Q: What does r²SCAN+rVV10 give for an N atom (bonded to H and 2 C, and to Co of the surface) of intact adsorbed HNMe2 on clean Co(0001) (surface coverage 1.19 nm⁻²)?
A: The nitrogen–hydrogen bond length is 1.02 Å, the nitrogen–carbon bond length is 1.47 Å, the adsorbate–substrate bond distance d(N–Co) is 2.12 Å and the height relative to the topmost heavy atom of the surface before adsorption is 2.3 Å.

Q: What does r²SCAN+rVV10 give for an N atom (bonded to H and 2 C, and to Al of the surface) of intact adsorbed HNMe2 on bare amorphous Al2O3 (coverage 0.90 per nm²) (remark: one small patch, and a learned potential made the glass)?
A: The nitrogen–hydrogen bond length is 1.02 Å, the nitrogen–carbon bond length is 1.48 Å, the adsorbate–substrate bond distance d(N–Al) is 1.99 Å and the height relative to the topmost heavy atom of the surface before adsorption is 1.6 Å.

Q: What does r²SCAN+rVV10 give for a surface N atom (bonded to H and 2 Si; donating an H bond to N; level with the adsorbate-free surface's top heavy atom) beside reacted acetylacetone (enol) (split into C5H7O2 (on Si) and H (on N)) on clean β-Si3N4(10-10) surface (surface coverage 0.76 nm⁻²) (remark: other products may be lower)?
A: The nitrogen–hydrogen bond length is 1.03 Å, the shortest N–Si bond length is 1.69 Å, the length of the longest nitrogen–silicon bond is 1.73 Å and the H···N distance of the donated hydrogen bond is 1.96 Å.

Q: What does r²SCAN+rVV10 give for an N atom (in C6H19HfN3; bonded to H, 2 C and Hf; donating an H bond to O) of reacted Hf(NMe2)4 (split into C6H19HfN3 (with H from the slab, on Hf and O) and C2H7N (with H from the slab, with no bond to the surface)) on (-111)-oriented monoclinic HfO2 with a hydroxylated surface holding 2.3 terminal OH, 2.3 bridged OH and 2.3 H2O per square nanometre (surface coverage 0.76 nm⁻²) (remark: other products may be lower)?
A: The nitrogen–hydrogen bond length is 1.03 Å, the nitrogen–carbon bond length is 1.47 Å, the nitrogen–hafnium bond length is 2.45 Å, the H···O distance of the donated hydrogen bond is 1.91 Å and the height relative to the topmost heavy atom of the surface before adsorption is 1.7 Å.

Q: What does r²SCAN+rVV10 give for an N atom (in H3N2; bonded to H and N, and to Ga of the surface; accepting an H bond from O) of the adsorbed product of the step OH* + N2H4 → NHNH2* + H2O on hydroxylated β-Ga2O3(010), with 5.8 terminal OH and 5.8 bridging OH per nm² (coverage 0.73 per nm²) (remark: the product may have lower forms)?
A: The nitrogen–hydrogen bond length is 1.02 Å, the bond length d(N-N) is 1.46 Å, the adsorbate–substrate bond distance d(N–Ga) is 1.87 Å, the H···A distance as acceptor A in O–H···A is 1.87 Å and the height relative to the topmost heavy atom of the surface before adsorption is 0.1 Å.

Q: What does r²SCAN+rVV10 give for a surface N atom (bonded to H and Si, and to Sn of the adsorbate; donating an H bond to N; level with the adsorbate-free surface's top heavy atom) beside the adsorbed product of the step N-H* + Sn(NMe2)4 → N-Sn(NMe2)3* + HNMe2 on α-cristobalite SiO2(101) surface with 4.9 NH2 groups per nm² (surface coverage 0.61 nm⁻²) (remark: one of several forms of this termination; the surface is metastable, as it has a lower form; the product may have lower forms)?
A: The nitrogen–hydrogen bond length is 1.03 Å, the nitrogen–silicon bond length is 1.70 Å, the length of the N-Sn bond to the adsorbed species is 2.04 Å and the H···N distance of the donated hydrogen bond is 2.33 Å.